Simulation summary

* Rb<sub>2</sub>K<sub>4</sub>SbBi in P-6m2, hexagonal: DFT-PBEsol elastic stiffness constant C<sub>33</sub> 27.16 GPa, elastic stiffness constant C<sub>44</sub> 3.45 GPa, ν (Hill average) 0.317
* V<sub>4</sub>Al<sub>3</sub> in I4/mmm, tetragonal: DFT-PBEsol elastic stiffness constant C<sub>33</sub> 240.2 GPa, elastic stiffness constant C<sub>44</sub> 119.2 GPa, ν (Hill average) 0.237, polycrystalline P-wave velocity 7.577 km s⁻¹, shear sound speed (polycrystalline) 4.447 km s⁻¹, elastic Debye temperature θ<sub>D</sub> 608.6 K
* AgIn<sub>3</sub>Sb<sub>2</sub>Te<sub>2</sub> in P-4m2, tetragonal: DFT (LDA) elastic stiffness constant C<sub>33</sub> 62.76 GPa, elastic stiffness constant C<sub>44</sub> 24.13 GPa, ν (Hill average) 0.330
* BaMnNiP<sub>2</sub> in I-4m2, tetragonal: DFT-r2SCAN elastic stiffness constant C<sub>33</sub> 134.2 GPa, elastic stiffness constant C<sub>44</sub> 52.12 GPa, ν (Hill average) 0.233, polycrystalline P-wave velocity 5.544 km s⁻¹, shear sound speed (polycrystalline) 3.273 km s⁻¹, elastic Debye temperature θ<sub>D</sub> 411.4 K
* BaSrBiCl in Cm, monoclinic: DFT-PBEsol elastic stiffness constant C<sub>33</sub> 20.47 GPa, elastic stiffness constant C<sub>44</sub> 14.69 GPa, ν (Hill average) 0.307, polycrystalline P-wave velocity 2.548 km s⁻¹, shear sound speed (polycrystalline) 1.345 km s⁻¹, elastic Debye temperature θ<sub>D</sub> 134.9 K
* MgSc<sub>3</sub>Ir<sub>2</sub> in P4/mmm, tetragonal: DFT-PBEsol elastic stiffness constant C<sub>33</sub> 86.73 GPa, elastic stiffness constant C<sub>44</sub> 56.17 GPa, ν (Hill average) 0.247, polycrystalline P-wave velocity 4.338 km s⁻¹, shear sound speed (polycrystalline) 2.514 km s⁻¹, elastic Debye temperature θ<sub>D</sub> 311.8 K
* LaScRhSi<sub>2</sub> in I-4m2, tetragonal: DFT-PBEsol elastic stiffness constant C<sub>33</sub> 189.9 GPa, elastic stiffness constant C<sub>44</sub> 62.78 GPa, ν (Hill average) 0.339
* Rh<sub>4</sub>Pt<sub>5</sub> in I4/mmm, tetragonal: DFT-PBEsol elastic stiffness constant C<sub>33</sub> 413.0 GPa, elastic stiffness constant C<sub>44</sub> 144.0 GPa, ν (Hill average) 0.320, polycrystalline P-wave velocity 5.033 km s⁻¹, shear sound speed (polycrystalline) 2.591 km s⁻¹, elastic Debye temperature θ<sub>D</sub> 355.5 K
* ZrNbW2N4 in P-6m2: DFT-PBEsol elastic stiffness constant C<sub>33</sub> 574.6 GPa, elastic stiffness constant C<sub>44</sub> 139.8 GPa, ν (Hill average) 0.282, polycrystalline P-wave velocity 6.876 km s⁻¹, shear sound speed (polycrystalline) 3.787 km s⁻¹, elastic Debye temperature θ<sub>D</sub> 574.3 K
* CsRbCd<sub>2</sub>Sb<sub>2</sub> in P4mm, tetragonal: DFT-PBEsol elastic stiffness constant C<sub>33</sub> 25.19 GPa, elastic stiffness constant C<sub>44</sub> 6.76 GPa, ν (Hill average) 0.274, polycrystalline P-wave velocity 2.469 km s⁻¹, shear sound speed (polycrystalline) 1.378 km s⁻¹, elastic Debye temperature θ<sub>D</sub> 140.4 K
* CrMoCN in P3m1: DFT-PBEsol elastic stiffness constant C<sub>33</sub> 834.0 GPa, elastic stiffness constant C<sub>44</sub> 269.5 GPa, ν (Hill average) 0.214, polycrystalline P-wave velocity 9.437 km s⁻¹, shear sound speed (polycrystalline) 5.692 km s⁻¹, elastic Debye temperature θ<sub>D</sub> 900.2 K
* RuRh4Pt7 in P-3m1: DFT-HSE06 elastic stiffness constant C<sub>33</sub> 427.5 GPa, elastic stiffness constant C<sub>44</sub> 65.96 GPa, ν (Hill average) 0.385
* Zr<sub>2</sub>In in P6<sub>3</sub>/mmc, hexagonal: DFT-PBEsol elastic stiffness constant C<sub>33</sub> 210.0 GPa, elastic stiffness constant C<sub>44</sub> 47.32 GPa, ν (Hill average) 0.296, polycrystalline P-wave velocity 4.811 km s⁻¹, shear sound speed (polycrystalline) 2.590 km s⁻¹, elastic Debye temperature θ<sub>D</sub> 309.0 K
* Sc<sub>2</sub>InSi<sub>2</sub> in P4/mbm, tetragonal: DFT-PBEsol elastic stiffness constant C<sub>33</sub> 161.1 GPa, elastic stiffness constant C<sub>44</sub> 82.87 GPa, highest Γ-point phonon frequency of the simulation cell 435.9 cm⁻¹, ν (Hill average) 0.231, polycrystalline P-wave velocity 6.162 km s⁻¹, shear sound speed (polycrystalline) 3.647 km s⁻¹
* SrNiGa<sub>3</sub> in I4mm, tetragonal: DFT-HSE06 elastic stiffness constant C<sub>33</sub> 109.1 GPa, elastic stiffness constant C<sub>44</sub> 40.96 GPa, ν (Hill average) 0.277
* Ba<sub>2</sub>SrAg<sub>6</sub> in P6/mmm, hexagonal: DFT-HSE06 elastic stiffness constant C<sub>33</sub> 32.45 GPa, elastic stiffness constant C<sub>44</sub> 16.96 GPa, ν (Hill average) 0.302
* IrRh<sub>3</sub>Cu<sub>3</sub> in P6<sub>3</sub>/m, hexagonal: DFT-PBEsol elastic stiffness constant C<sub>33</sub> 392.6 GPa, elastic stiffness constant C<sub>44</sub> 62.62 GPa, ν (Hill average) 0.346, polycrystalline P-wave velocity 5.268 km s⁻¹, shear sound speed (polycrystalline) 2.554 km s⁻¹, elastic Debye temperature θ<sub>D</sub> 365.2 K
* Li<sub>2</sub>TeF<sub>6</sub> in P312, trigonal: WC elastic stiffness constant C<sub>33</sub> 45.16 GPa, elastic stiffness constant C<sub>44</sub> 16.20 GPa, ν (Hill average) 0.299, polycrystalline P-wave velocity 3.836 km s⁻¹, shear sound speed (polycrystalline) 2.054 km s⁻¹, elastic Debye temperature θ<sub>D</sub> 295.3 K
* TaW2MoP4 in P-6m2: DFT-PBEsol elastic stiffness constant C<sub>33</sub> 502.3 GPa, elastic stiffness constant C<sub>44</sub> 198.9 GPa, ν (Hill average) 0.252, polycrystalline P-wave velocity 6.277 km s⁻¹, shear sound speed (polycrystalline) 3.616 km s⁻¹, elastic Debye temperature θ<sub>D</sub> 490.2 K
* SrZn4Ge3 in P4/mmm: DFT-PBEsol elastic stiffness constant C<sub>33</sub> 100.2 GPa, elastic stiffness constant C<sub>44</sub> 28.15 GPa, ν (Hill average) 0.344
* GaSnTe in R-3m, rhombohedral: DFT (LDA) elastic stiffness constant C<sub>33</sub> 49.44 GPa, elastic stiffness constant C<sub>44</sub> 13.01 GPa, ν (Hill average) 0.296
* Pt<sub>4</sub>NiCu<sub>4</sub> in I4/mmm, tetragonal: DFT-r2SCAN elastic stiffness constant C<sub>33</sub> 245.2 GPa, elastic stiffness constant C<sub>44</sub> 91.98 GPa, ν (Hill average) 0.371, polycrystalline P-wave velocity 4.397 km s⁻¹, shear sound speed (polycrystalline) 1.993 km s⁻¹, elastic Debye temperature θ<sub>D</sub> 282.8 K
* K<sub>2</sub>MgGeSe<sub>4</sub> in I-42m, tetragonal: DFT-PBEsol elastic stiffness constant C<sub>33</sub> 73.33 GPa, elastic stiffness constant C<sub>44</sub> 10.64 GPa, ν (Hill average) 0.265, polycrystalline P-wave velocity 3.316 km s⁻¹, shear sound speed (polycrystalline) 1.875 km s⁻¹, elastic Debye temperature θ<sub>D</sub> 209.2 K
* Pb<sub>5</sub>SSe<sub>4</sub> in I4/m, tetragonal: DFT-PBEsol elastic stiffness constant C<sub>33</sub> 140.5 GPa, elastic stiffness constant C<sub>44</sub> 17.78 GPa, ν (Hill average) 0.265, polycrystalline P-wave velocity 3.407 km s⁻¹, shear sound speed (polycrystalline) 1.926 km s⁻¹, elastic Debye temperature θ<sub>D</sub> 210.3 K
* PdNiCuIn<sub>2</sub> in P3m1, trigonal: DFT-PBEsol elastic stiffness constant C<sub>33</sub> 220.1 GPa, elastic stiffness constant C<sub>44</sub> 18.91 GPa, ν (Hill average) 0.402
* Ta<sub>5</sub>CN<sub>4</sub> in P-6m2, hexagonal: DFT-PBEsol elastic stiffness constant C<sub>33</sub> 848.9 GPa, elastic stiffness constant C<sub>44</sub> 223.2 GPa, ν (Hill average) 0.222
* LaAgF<sub>4</sub> in P4/mmm, tetragonal: DFT-PBEsol elastic stiffness constant C<sub>33</sub> 91.66 GPa, elastic stiffness constant C<sub>44</sub> 11.30 GPa, ν (Hill average) 0.368, polycrystalline P-wave velocity 4.226 km s⁻¹, shear sound speed (polycrystalline) 1.931 km s⁻¹, elastic Debye temperature θ<sub>D</sub> 259.1 K
* LaNb2Al4 in I4/mmm: DFT-PBEsol elastic stiffness constant C<sub>33</sub> 157.3 GPa, elastic stiffness constant C<sub>44</sub> 46.77 GPa, ν (Hill average) 0.274, polycrystalline P-wave velocity 5.831 km s⁻¹, shear sound speed (polycrystalline) 3.254 km s⁻¹, elastic Debye temperature θ<sub>D</sub> 405.0 K
* Zr<sub>3</sub>Ru<sub>2</sub>NiGa<sub>3</sub> in P-62m, hexagonal: DFT-PBEsol elastic stiffness constant C<sub>33</sub> 219.1 GPa, elastic stiffness constant C<sub>44</sub> 90.90 GPa, ν (Hill average) 0.311, polycrystalline P-wave velocity 5.523 km s⁻¹, shear sound speed (polycrystalline) 2.891 km s⁻¹, elastic Debye temperature θ<sub>D</sub> 381.4 K
* Ca5Bi2O2 in P4/mmm: DFT-PBEsol elastic stiffness constant C<sub>33</sub> 104.6 GPa, elastic stiffness constant C<sub>44</sub> 34.62 GPa, highest Γ-point phonon frequency of the simulation cell 423.4 cm⁻¹, ν (Hill average) 0.241, polycrystalline P-wave velocity 4.442 km s⁻¹, shear sound speed (polycrystalline) 2.595 km s⁻¹
* SrCaCu<sub>2</sub>P<sub>2</sub> in P-3m1, trigonal: DFT-PBEsol elastic stiffness constant C<sub>33</sub> 99.94 GPa, elastic stiffness constant C<sub>44</sub> 45.96 GPa, ν (Hill average) 0.224, polycrystalline P-wave velocity 5.649 km s⁻¹, shear sound speed (polycrystalline) 3.371 km s⁻¹, elastic Debye temperature θ<sub>D</sub> 416.9 K
* W<sub>4</sub>MoC<sub>5</sub> in P-6m2, hexagonal: DFT-PBEsol elastic stiffness constant C<sub>33</sub> 969.4 GPa, elastic stiffness constant C<sub>44</sub> 311.8 GPa, ν (Hill average) 0.210